{"formula": "In3SbTe2", "sg": "Immm", "case": "on the lattice of Sc3SbTe2", "xc": "r2SCAN meta-GGA", "lowest optical phonon frequency at Γ (imaginary shown as negative) [cm-1]": 49.88}
{"formula": "Ga3AlPAs3", "sg": "#25", "case": "-1.5% uniaxial strain along [010]", "xc": "DFT (PBEsol)", "calculated energy gap [eV]": 0.93}
{"formula": "MgCd3Zn3S7", "sg": "#160", "case": "on the lattice of MgCd3Zn3Se7", "xc": "r2SCAN meta-GGA", "calculated energy gap [eV]": 1.59}
{"formula": "In4BSb5", "sg": "#44", "xc": "DFT (PBEsol)", "polycrystalline transverse sound velocity [km/s]": 2.030, "Debye temperature ΘD from the average sound velocity [K]": 215.5}
{"formula": "As2O2Se", "sg": "#139", "xc": "r2SCAN meta-GGA", "remark": "without LO-TO splitting", "top zone-centre optical mode [cm-1]": 444}
{"formula": "Ga3AlP2N2", "sg": "#35", "xc": "r2SCAN meta-GGA", "density [g cm⁻³]": 4.425, "⟨dNN⟩ [Å]": 2.073, "a-axis lattice constant [Å]": 7.017, "lattice parameter b [Å]": 7.059, "c lattice constant [Å]": 4.942, "average distance from the N site to its 4 nearest neighbors [Å]": 2.032}
{"formula": "MgSnCl6", "sg": "#148", "xc": "r2SCAN-L", "heat of formation [eV atom⁻¹]": -1.40}
{"formula": "Mg6IrRh2Cu3", "sg": "C2/m", "case": "at 6 GPa", "xc": "PET-OMAD-S (machine-learned potential)", "average volume per atom [Å³ per atom]": 14.0}
{"formula": "antimony monohydride", "sg": "#40", "xc": "r2SCAN+D3(BJ)", "remark": "without LO-TO splitting", "top zone-centre optical mode [cm-1]": 1884}
{"formula": "K4SSe", "sg": "#123", "xc": "PET-OMat-S (machine-learned potential)", "heat of formation [eV atom⁻¹]": -1.09}
{"formula": "Y3MoO6", "sg": "#148", "xc": "r2SCAN meta-GGA", "calculated energy gap [eV]": 1.89}
{"formula": "AlB2P2Sb", "sg": "#156", "xc": "BEEF-vdW", "heat of formation [eV atom⁻¹]": 0.00}
{"formula": "Mg2Y", "sg": "#139", "xc": "HSE06 hybrid DFT", "density of electronic states g(E) within roughly 0.2 eV on either side of the Fermi level [states/eV per atom]": 0.597, "average Fermi velocity [10⁵ m/s]": 6.129, "shear modulus (VRH average) [GPa]": 23.56, "VRH-averaged elastic modulus E [GPa]": 59.00, "elastic stiffness c11 [GPa]": 64.97, "elastic stiffness c12 [GPa]": 17.45}
{"formula": "Sc2Mn3RuSi4", "sg": "#21", "xc": "r2SCAN meta-GGA", "density of electronic states g(E) within roughly 0.4 eV on either side of the Fermi level [states/eV per atom]": 0.474, "DOS spin polarization near EF [%]": -3.64, "highest Γ-point phonon frequency of the simulation cell [cm-1]": 478.0, "largest single-site spin moment (m_max) [μB]": 2.886, "energy of mixing ΔE_mix (reference states: ScMn2Si2 and ScRu2Si2, both in space group I4/mmm) [meV atom⁻¹]": -6.936}
{"formula": "AgTlSe2", "sg": "#166", "xc": "WC", "density of electronic states g(E) within roughly 0.2 eV on either side of the Fermi level [states/eV per atom]": 0.634, "average Fermi velocity [10⁵ m/s]": 5.595}
{"formula": "LuZnPO", "sg": "#166", "case": "-2.4% uniaxial strain along [1-100], other dimensions held", "xc": "DFT (PBEsol)", "remark": "doubtful", "average ε∞": 8.874, "polarization-averaged long-wavelength refractive index": 2.979}